First-principles data

At the BEEF-vdW level, ZnInGaS4 (space group I-4) (on the lattice of ZnInGaSe4) shows a theoretical E_gap of 1.24 eV.
According to LDA, Ag3In3Te5Se (space group Cm) has a theoretical E_gap of 0.00 eV.
At the LDA level, Rh2Cu3Al3 (space group P-62m) shows a theoretical E_gap of 0.00 eV.
At the HSE03 level, Rb2BaPtO4 (rubidium barium platinum oxide) (space group #119) (remark: doubtful) shows a theoretical E_gap of 0.22 eV.
According to HSE06, ZnHg3S3Te (space group Pmn21) has a theoretical E_gap of 0.80 eV.
At the HSE12s+SOC level, the Mg-V-Pb compound MgVPb (space group #129) (pressure: 4 GPa) shows a theoretical E_gap of 0.00 eV.
According to HSE06, TiTaNbC3 (titanium tantalum niobium carbide) (space group #99) has a theoretical E_gap of 0.00 eV.
According to HSE12s, Cl (space group P21/c) (at 4.5 GPa) has a theoretical E_gap of 3.68 eV.
At the HSE06 level, Hf2TaCN2 (space group #139) shows a theoretical E_gap of 0.00 eV.
At the r2SCAN level, diamond-cubic germanium (space group #227) shows a theoretical E_gap of 0.36 eV.
At the r²SCAN+SOC level, L12 FePd3 (space group #221) (pressure: 5 GPa) shows a theoretical E_gap of 0.00 eV. When FePd3 (Pm-3m) at ambient pressure is measured, the band gap is 0 eV (a metal, no gap).
According to HSE06, LaLu3Se4F4 (space group #44) has a theoretical E_gap of 3.44 eV.
At the GW (G0W0@HSE06) level, In2GaAlAs4 (space group Pmm2) shows a theoretical E_gap of 1.21 eV.
According to r²SCANh, MgBiS2Br (space group #12) has a theoretical E_gap of 3.15 eV.
According to DD-r²SCANH, SrMg2O3 (strontium magnesium oxide) (space group #71) (at the lattice parameters of BaMg2O3) has a theoretical E_gap of 5.89 eV.
At the r²SCAN+SOC level, Nb2Ti2GeSi (space group #99) shows a theoretical E_gap of 0.00 eV.
According to HSE03, Sc2ZrZnC (scandium zirconium zinc carbide) (space group #123) has a theoretical E_gap of 0.00 eV.
According to r2SCAN, Zr2Ta2Cu (space group I4/mmm) has a theoretical E_gap of 0.00 eV.
At the r²SCAN+D3(BJ) level, the La-Au-Zn-Al compound LaAuZn2Al (space group #44) shows a theoretical E_gap of 0.00 eV.
At the revM06 level, Tl2GeSeTe (space group #11) shows a theoretical E_gap of 2.17 eV.
According to HSE06, ordered Mg0.25Cd0.75Ge2 (space group #166) has a theoretical E_gap of 0.00 eV.
At the HISS level, the Cu-Co-Al compound CuCo2Al3 (space group #123) shows a theoretical E_gap of 0.00 eV.
According to r²SCAN0, H2SeCl (space group #1) (pressure: 4 GPa) has a theoretical E_gap of 4.31 eV.
According to SCAN, the Ti-Ir-Co compound TiIrCo2 (space group #123) (at the lattice parameters of TiIrPt2) has a theoretical E_gap of 0.00 eV.